triclinic Ba<sub>2</sub>N<sub>2</sub>At (space group P-1), point defect Ca<sub>Ba</sub>, 1 in every 12 substituted / optB88-vdW / density of states within about 0.4 eV of the Fermi level 0.392 states/eV per atom